Computed values

compound	space group	system	method	remark	net spin magnetisation per cell [μB]	maximum local spin moment [μB]
BiTlNa2I6	R3, rhombohedral	neutral point defect v_I (site 1 of 2), 30-atom host supercell	DFT-PBEsol	-	1	0.415
CrMo2W	F-43m, cubic	point defect Sb_Cr, 1-in-8 replacement	DFT-r2SCAN	doubtful	0.989	0.695